First-principles data

BeSe in F-43m, in shear on (111) along [11-2], other stresses relaxed by r2SCAN → Be-Se bond length (most elongated bond of this type) under a shear strain of 0% 2.238 Å, Be-Se bond length (most elongated bond of this type) under a shear strain of 1.4% 2.238 Å, Be-Se bond length (most elongated bond of this type) under a shear strain of 3.5% 2.239 Å, Be-Se bond length (most elongated bond of this type) under a shear strain of 7% 2.243 Å, Be-Se bond length (most elongated bond of this type) under a shear strain of 10.5% 2.250 Å, Be-Se bond length (most elongated bond of this type) under a shear strain of 14% 2.258 Å